DFT results

formula & symmetry & system & functional & result \\
\hline
monoclinic Li2Al2VO5 & C2/m, No. 12 & v_V⁰ defect, V-rich & r2SCAN+U & formation energy -0.31 eV \\
MgCdSn2As4 & I-4 & - & G₀W₀@r2SCAN (with r2SCAN's spin-orbit coupling added) & calculated least direct gap by G0W0 with spin-orbit coupling 0.82 eV; calculated excess of the least direct gap over the band gap by G0W0 with spin-orbit coupling 0.00 eV \\
monoclinic GdTiNbO6 & P2_1/c, No. 14 & - & DFT (r2SCAN) & bulk modulus 162 GPa \\
wadsleyite (Mg2SiO4) & Imma & - & G₀W₀@r2SCAN & calculated excess of the least direct gap over the band gap by G0W0, before the exciton 0.02 eV \\